amorphous SiO₂ slab bearing 4.1 OH per square nanometer of surface, gain peak (mostly the scissor of CH2 bonded to C and Si) in the infrared difference spectrum (after less before, reacting groups only, field normal to the surface, 20 cm-1 line width) of the step O-H* + O-Si(nPr)Cl2* → (O)2Si(nPr)Cl* + HCl (earlier: Si(nPr)Cl3 binds at O-H and loses Cl as HCl), 1.5 nm² per periodic cell / r²SCAN+rVV10 (remark: such values missed their lab check in r2SCAN+rVV10; one small patch, and a learned potential made the glass; the product may have lower forms) / ω_harm 1424 cm^-1